Cu<sub>2</sub>O(100) (native Cu oxide model, 5.6 bridging OH/nm²) vs. a-HfO<sub>2</sub> (6.7 OH/nm²), initial uptake of tetrakis(tert-butoxo)hafnium with no inhibitor, under 10 Pa of precursor | transition-state theory on rev-vdW-DF2//r²SCAN+rVV10 (no better than guessing on published processes) (remark: this method missed its lab check on sticking probabilities; first steps on ideal surfaces, not a film's selectivity; one patch of a glass that a learned potential made; this approach missed its lab check on selectivity) | log10 of the uptake rate on oxidised Cu over that on HfO<sub>2</sub> at 150 °C -2.8 | log10 of the uptake rate on oxidised Cu over that on HfO<sub>2</sub> at 250 °C -4.2 | log10 of the uptake rate on oxidised Cu over that on HfO<sub>2</sub> at 350 °C -4.8